When Al2Dy5Lu3Os2 [F-43m] is calculated with r²SCAN, the D_calc is 9.96 g cm⁻³ and the total DOS at the Fermi energy is 0.63 per eV per atom. We ran r2SCAN+rVV10 on Hf3Rb4Te8 [R-3m] and found that its D_calc is 6.01 g cm⁻³, its E_hull (compound itself excluded from the hull) is 86 meV per atom and its crystal binding energy relative to isolated atoms is 3.95 eV per atom. We ran r²SCAN on Au14Ba13Bi14 [P-3] and found that its D_calc is 8.93 g cm⁻³, its E_hull (compound itself excluded from the hull) is 24 meV per atom, its crystal binding energy relative to isolated atoms is 3.46 eV per atom and its total DOS at the Fermi energy is 0.17 per eV per atom. When Sr13Bi6O4 [P4mm] is calculated with r²SCAN, the D_calc is 5.75 g cm⁻³, the E_hull (compound itself excluded from the hull) is 27 meV per atom and the crystal binding energy relative to isolated atoms is 3.90 eV per atom. We ran r2SCAN+rVV10 on In2S4Sn [Pnma] and found that its D_calc is 5.14 g cm⁻³, its E_hull (compound itself excluded from the hull) is 15 meV per atom and its crystal binding energy relative to isolated atoms is 3.69 eV per atom. Measurements on In11Sn5.5S22 (alloy) find a density of 4.99 g/cm³ (single crystal, monoclinic, a = 1563.6 pm cell, X-ray). We ran r2SCAN+rVV10 on As7CIn7S32Si [P1] and found that its D_calc is 3.38 g cm⁻³ and its crystal binding energy relative to isolated atoms is 3.41 eV per atom. When InGa3As3P [Pmn21] is calculated with r2SCAN+rVV10, the D_calc is 5.20 g cm⁻³, the E_hull (compound itself excluded from the hull) is 29 meV per atom and the crystal binding energy relative to isolated atoms is 3.47 eV per atom. When Lu2Mg2O5 [Cmcm] is calculated with r²SCAN, the D_calc is 7.72 g cm⁻³, the E_hull (compound itself excluded from the hull) is 120 meV per atom and the crystal binding energy relative to isolated atoms is 6.27 eV per atom. We ran r2SCAN+rVV10 on InLiO2 [Fd-3m] and found that its D_calc is 5.86 g cm⁻³, its E_hull (compound itself excluded from the hull) is 29 meV per atom and its crystal binding energy relative to isolated atoms is 4.46 eV per atom. We ran PBEsol on Al2HfOs3PtSrZr [Pmmn] and found that its D_calc is 11.83 g cm⁻³, its E_hull (compound itself excluded from the hull) is 57 meV per atom and its total DOS at the Fermi energy is 0.42 per eV per atom. We ran r²SCAN on Si2TcTi2 [P4/mbm] and found that its D_calc is 5.75 g cm⁻³, its E_hull (compound itself excluded from the hull) is 59 meV per atom, its crystal binding energy relative to isolated atoms is 5.79 eV per atom and its total DOS at the Fermi energy is 0.69 per eV per atom. When Hf5La3N10Y2 [C2/m] is calculated with PBEsol, the D_calc is 10.03 g cm⁻³, the E_hull (compound itself excluded from the hull) is 19 meV per atom and the total DOS at the Fermi energy is 0.24 per eV per atom. We ran r2SCAN+rVV10 on S8Si3Zr [P21/c] and found that its D_calc is 2.60 g cm⁻³, its E_hull (compound itself excluded from the hull) is 11 meV per atom and its crystal binding energy relative to isolated atoms is 4.76 eV per atom. When AlCr4NaTe8 [F-43m] is calculated with r²SCAN, the D_calc is 5.37 g cm⁻³, the E_hull (compound itself excluded from the hull) is 47 meV per atom and the crystal binding energy relative to isolated atoms is 3.15 eV per atom. We ran r2SCAN+rVV10 on As7Cd4GeSbSi3 [P1] and found that its D_calc is 5.27 g cm⁻³, its E_hull (compound itself excluded from the hull) is 23 meV per atom and its crystal binding energy relative to isolated atoms is 3.14 eV per atom. When Cu15S32Sn8TlZn8 [P-4] is calculated with r2SCANh, the D_calc is 4.67 g cm⁻³ and the E_hull (compound itself excluded from the hull) is 32 meV per atom.